* Co8Ga7Ni (space group #227), far pair: rev-vdW-DF2 density of states within about 0.4 eV of the Fermi energy 0.695 states/eV per atom, spin polarization near the Fermi level -1.31 %, net spin magnetic moment per cell 1.202 μB, maximum spin magnetic moment on a single atom 0.190 μB
* TiTa4C4 (space group #87): PBEsol density of states within about 0.4 eV of the Fermi energy 0.406 states/eV per atom